SrMgSi (space group Pnma, no. 62)
functional: r2SCAN+rVV10
cell volume per atom: 25.1 Å3/atom

Au5Cu3Sn8 (space group P3m1, no. 156)
functional: DFT (r2SCAN)
density of states within about 0.4 eV of the Fermi energy: 0.326 states/eV per atom

A15 Mo3Al (space group Pm-3n, no. 223)
functional: HSEsol
density of states within about 0.4 eV of the Fermi energy: 0.354 states/eV per atom

TaW3S7Se (space group Pm, no. 6), Cl_{S} center (site 5 of 7), 1 out of 28
functional: TASK
density of states within about 0.4 eV of the Fermi energy: 0.173 states/eV per atom